formula, symmetry, system, theory, density of states within about 0.4 eV of the Fermi level [states/eV per atom]
tetragonal Ni2B, I4/mcm, "Ga substituting for B, 1 in 8", HSEsol, 0.371